Calculated properties

optPBE-vdW predicts that rhombohedral MgLa$_{2}$Te$_{4}$ (space group R$\bar{3}$m, no. 166) has an elastic stiffness c13 of 12.28 GPa, an elastic stiffness c33 of 31.21 GPa, an elastic stiffness c44 of 7.33 GPa and a Poisson's ratio (Voigt–Reuss–Hill average) of 0.292.
PBEsol gives LiRuC2O6 (space group R-3) an elastic stiffness c13 of 41.09 GPa, an elastic stiffness c33 of 99.66 GPa, an elastic stiffness c44 of 31.66 GPa, a maximum site-projected spin moment of 0.669 Bohr magnetons, a Poisson's ratio (Voigt–Reuss–Hill average) of 0.265 and a longitudinal wave speed c$_{L}$ in a polycrystal of 5.907 km s⁻¹.
PBEsol gives tetragonal Sr$_{2}$Ag$_{2}$MgO$_{2}$Se$_{2}$ (space group I4/mmm, no. 139) an elastic stiffness c13 of 43.57 GPa, an elastic stiffness c33 of 95.72 GPa, an elastic stiffness c44 of 38.76 GPa, a Poisson's ratio (Voigt–Reuss–Hill average) of 0.257, a longitudinal wave speed c$_{L}$ in a polycrystal of 4.596 km s⁻¹ and a polycrystalline transverse sound velocity of 2.629 km s⁻¹.
PBEsol gives GaAl4P5 (space group I-4m2) an elastic stiffness c13 of 65.20 GPa, an elastic stiffness c33 of 129.0 GPa, an elastic stiffness c44 of 60.92 GPa, a Poisson's ratio (Voigt–Reuss–Hill average) of 0.270, a calculated Vickers hardness (empirical relation) of 7.109 GPa and a longitudinal wave speed c$_{L}$ in a polycrystal of 7.427 km s⁻¹.